Calculations on CoNi3Cu4 in R3m with EAM (force field) yield a mean atomic volume of 11.4 Å³/atom. With mBEEF, we obtain for the (112̄0) face of Mo1 N2 Ta1 in P3̄m1, no. 164 (8.6 Å thick film) a N(E) within ~0.2 eV of E_F of 0.450 states/eV per atom. With HSE06, we obtain for Bi substituting for Al (6-fold site) in andalusite (Al2SiO5) (1 in 8) (remark: doubtful: the result may have an error that comes from the set-up or the analysis) a mean distance between the dopant and its 6 nearest neighbours of 2.356 angstrom. With r2SCAN, we obtain for Ge4 S1 Sn2 Te5 in Pm, no. 6 a calculated E_gap of 0.22 eV. Calculations on the (110) face of Ga1 Ge1 Pt1 in F4̄3m, no. 216 (8.4 Å thick film) with v2-sregTM yield a work function Φ of 4.82 eV. With MACE-MPA-0 (machine-learned potential), we obtain for MoNi2 in I4/mmm a modulus of rigidity (Hill average) of 60.93 GPa, a Young's modulus E in the Hill approximation of 165.3 GPa, a stiffness matrix element C11 of 312.2 GPa, a stiffness matrix element C12 of 92.08 GPa, a stiffness matrix element C13 of 156.5 GPa and a stiffness matrix element C33 of 295.4 GPa. Calculations on a 2D sheet of ordered Hf₀.₂₅Zr₀.₇₅Se₂ in R3̄m, no. 166 (2 monolayers) with r2SCAN+D3(BJ) yield a conduction-band effective mass of 0.37 m_0. With HSE06, we obtain for a neutral Ag monovacancy (V_Ag) (next to 12 Ag) in Ag7 Al1 in C2/m, no. 12 (32-site supercell) a N(E) within ~0.4 eV of E_F of 0.256 states/eV per atom. Calculations on S-site As (As_S) (site 4 of 4) in ordered Cd₀.₈Hg₀.₂S₀.₈Se₀.₂ in P1, no. 1 (site fraction 1/16) with HSE06 (remark: doubtful: it includes the strain energy of another functional's geometry) yield a substitutional energy of 2.29 eV. With r2SCAN, we obtain for a neutral O interstitial in SmC3O6H3 in R3m (26-atom cell, from the pure elements) (remark: doubtful: it includes the strain energy of another functional's geometry) a formation energy of -2.53 eV. With DD-RSH-CAM, we obtain for Rb-site Ba (Ba_Rb) in F5 K1 O1 Rb2 V1 in I4mm, no. 107 (site fraction 1/6) a calculated E_gap (HOMO-LUMO) of 0.000 eV, a net spin magnetization integrated over the cell of 4 μ_B and a maximum atom-resolved spin moment of 1.700 μ_B. Calculations on the (112̄0) face of ordered Nb₂BSn₀.₅Ge₀.₅ in P6̄m2, no. 187 (8.2 Å thick film) with r2SCAN yield a nearest-neighbor distance averaged over all atoms of 2.338 angstrom, a geometric slab thickness excluding atomic radii of 6.734 angstrom and a minimum interatomic distance of 2.167 angstrom.